Calculated properties

compound & functional & remark & result \\
\hline
α-Ga(001) on an ε-GaSe(0001) substrate & r2SCAN+rVV10 & this method failed a lab check: work of separation & work of separation W$_{sep}$ 0.31 J/m2 \\
cubic Sc$_3$InN(110) on an orthorhombic Rb$_2$PtS$_2$(011) substrate & r2SCAN+rVV10 & this method failed a lab check: work of separation & work of separation W$_{sep}$ 1.28 J/m2 \\
hexagonal Si$_3$N$_4$(11$\bar{2}$0) on a cubic InAs(110) substrate & r2SCAN+rVV10 & - & work of separation W$_{sep}$ 1.37 J/m2; minimum interfacial distance 2.16 Å; interface dipole Δ 2.03 eV \\
hexagonal NiSb(10$\bar{1}$0) on an orthorhombic Sb$_2$S$_3$(101) substrate & r2SCAN+rVV10 & this method failed a lab check: work of separation & work of separation W$_{sep}$ 0.49 J/m2 \\
half-Heusler YPtSb(100) on a scheelite-type HfGeO$_4$(001) substrate & r2SCAN+rVV10 & - & work of separation W$_{sep}$ 1.21 J/m2; minimum interfacial distance 2.40 Å; interface dipole Δ 0.24 eV \\
P63mc ZnO(10-10) on R-3c RhF3(01-12) & r2SCAN+rVV10 & - & work of separation W$_{sep}$ 1.37 J/m2; minimum interfacial distance 1.93 Å; interface dipole Δ -2.16 eV \\
Pm-3m LaSn3(110) on I4/mcm Co2B(101) & r2SCAN+rVV10 & - & work of separation W$_{sep}$ 2.73 J/m2; minimum interfacial distance 2.39 Å; contact potential V$_c$ -0.33 eV \\
hexagonal Ti$_2$AlC(0001) on a cubic KHgF$_3$(110) substrate & r2SCAN+rVV10 & this method failed a lab check: work of separation & work of separation W$_{sep}$ 4.86 J/m2 \\
hexagonal YCu$_5$(0001) on a rhombohedral GaF$_3$(0001) substrate & r2SCAN+rVV10 & this method failed a lab check: work of separation & work of separation W$_{sep}$ 2.27 J/m2 \\
I-42m Cu2ZnGeSe4(001) on F-43m BN(100) & r2SCAN+rVV10 & - & work of separation W$_{sep}$ 0.65 J/m2; minimum interfacial distance 1.99 Å; interface dipole Δ -0.09 eV \\
rhombohedral Bi(01$\bar{1}$5) on a cubic TiCoSb(100) substrate & r2SCAN+rVV10 & this method failed a lab check: work of separation & work of separation W$_{sep}$ 1.37 J/m2 \\
CoAl(110)/BaO(001) & r2SCAN+rVV10 & this method failed a lab check: a work of adhesion's change between two substrates & work of separation W$_{sep}$ 0.91 J/m2; W$_{ad}$ (capped at 2γ_metal) 0.91 J/m2; wetting angle θ 131 degrees \\